Computed values

N occupying the oxygen site in a-InGaZnO4 cooled from the melt at 270 K/ps, original O-site coordination: 1 Zn + 2 In at 1.93, 2.06 and 2.13 Å, respectively; HSE06 (relaxed in HSE06) (remark: a learned potential made the glass; not checked against measurements, and a related check on crystals missed; one site in one model; includes a lasting rearrangement of the glass); (1+/0) CTL below the CBM: 0.97 eV; (1+/1-) CTL above the VBM: 2.05 eV; (1+/0) CTL above the VBM: 1.54 eV